{"formula": "HfZrO4", "sg": "Pc", "case": "W on Hf's site next to a vacancy of O, polar orthorhombic phase, Hf and Zr in alternate (001) planes, charge -1, spin 1/2, on the O site with 1 Hf and 2 Zr at a mean 2.11 Å, about C1 symmetry, nucleus: Zr with 6 O at 2.15 to 2.40 Å and 1 W at 2.81 Å, 2.81 Å from the atom with the most spin", "xc": "DD-PBE0 on HSE06 geometries", "remark": "hardly checked against measurements for such a metal; this charge is never the stable one; the ground state is unsure; the isotropic part is numerically unsure by about 3 MHz; the isotropic part lacks core polarization", "isotropic ⁹¹Zr HFCC [MHz]": 17.2}
{"formula": "monoclinic ZrO2", "sg": "P2_1/c", "case": "La_{Zr}–N_{O}, charge +3, spin 1/2, on the O site with 3 Zr at a mean 2.09 Å, about C1 symmetry, nucleus: Zr with 7 O at 2.02 to 2.30 Å and 1 N at 2.58 Å, 2.58 Å from the atom with the most spin", "xc": "DD-PBE0 on HSE06 geometries", "remark": "the isotropic part is numerically unsure by about 3 MHz; the isotropic part lacks core polarization", "isotropic ⁹¹Zr HFCC [MHz]": -11.9}